First-principles data

SrSc2NiO5 (I4/mcm) was studied in PBE+U, where its a-axis length equals 6.140 Å and its c-axis length equals 11.21 Å.
the strontium hafnium tin oxide Sr3Hf2SnO9 (#164) (+0.8% isotropic strain within the (0001) plane) was studied in PBEsol, where its strain energy per atom equals 1.482 meV per atom and its average in-plane normal stress (+ tensile, − compressive) equals 2.380 GPa.